First-principles data

| Crystal | Space group | System | Functional | Remark | Result |
|---|---|---|---|---|---|
| ZnCoO$_{2}$ | No. 156 | -3% equibiaxial strain in (0001) | GGA-PBEsol | not the ground state | magnetic moment 0.7 μB per atom |
| ScZnAlO4 | R3m | +2% biaxial strain in the (0001) plane | GGA-PBEsol | - | lattice constant a 3.278 Å; lattice constant c 24.79 Å; density 4.347 g/cm³; mean distance to the nearest neighbour 1.925 Å; shortest distance from O to its first shell of neighbours 1.850 Å; longest distance from O to its first shell of neighbours 2.144 Å |
| Sc$_{3}$BN$_{4}$ | No. 6 | at 3 GPa | optB86b-vdW | - | hole mass (harmonic mean over directions) 0.975 m_e |
| PdAu4Cu3Sn4 | C2/m | - | GGA-PBE | - | volume 19 Å³ per atom |